First-principles data

We ran r2SCAN on CaSn2Se4F2 (space group Aea2) and found that its theoretical smallest valence-to-conduction band separation at the same k-point is 1.32 eV. When LiCo₄Mn₅Si₁₀N₂₀ (space group I4̄) is calculated with r2SCAN, the rigidity modulus is 101 GPa and the E-modulus is 259 GPa. When lithium niobate-type ZnGeO₃ is calculated with HSE06, the theoretical smallest valence-to-conduction band separation at the same k-point is 3.68 eV. We ran r2SCAN+rVV10 on NaCdBi (space group F4̄3m) and found that its density is 6.74 g cm⁻³, its E_hull (compound itself excluded from the hull) is 48 meV per atom, its cohesive energy (E_coh) is 1.96 eV per atom and its DOS at EF is 0.01 per eV per atom. When Ba₂Ge (space group Fm3̄m) is calculated with r2SCAN, the formation energy from the elements is -0.60 eV per atom. When W2N3 (space group R-3c) is calculated with r2SCAN, the formation energy from the elements is -0.56 eV per atom. When RhMo2Te4 (space group P1) is calculated with HSE06+D3, the net magnetization is 0.00 Bohr magnetons per atom. When Ti4Mn2C (space group Fd-3m) (double counting: fixed, bands: pbesol, kelvin: 600) is calculated with PBEsol+DMFT at 600 K with a fixed double counting, paramagnetic, the energy gap from paramagnetic DMFT is 0.0 eV, the DFT+DMFT mass enhancement factor is 1.68, the γ per formula unit (DMFT) is 32.5 mJ/(mol K²), the largest screened local moment along one axis from paramagnetic DMFT is 1.08 μB and the highest DMFT-calculated instantaneous local moment along the quantization axis is 2.36 μB.